DFT results

| compound | symmetry | theory | result |
|---|---|---|---|
| Tl3In2F7 | P312 | the Wannier-Mott model (on r2SCAN's masses and permittivity) | exciton binding energy in the hydrogenic Wannier model 0.407 eV; effective Bohr radius of the Mott-Wannier exciton 5.3 angstrom |
| AsCs2PZn2 | P-6m2, no. 187 | r2SCAN+rVV10 | magnetic moment per atom 0.00 Bohr magnetons per atom |
| GeTb2Te | R-3m, no. 166 | PBEsol, harmonic | lowest Γ-point optical phonon frequency (PBEsol, negative if imaginary) 99 cm-1; ω_max(Γ) (PBEsol, no NAC) 179 cm-1; PBEsol-calculated frequency of the lowest-lying cell-doubling phonon (negative for an unstable mode) 54 cm-1; PBEsol minimum phonon frequency ω_min (negative if imaginary, otherwise set to 0) 0 cm-1; maximum phonon frequency (PBEsol) 192 cm-1; centroid of the PBEsol phonon density of states 119 cm-1 |
| AlO8ScTa2 | Cm, no. 8 | evGW0 | theoretical energy gap 6.46 eV |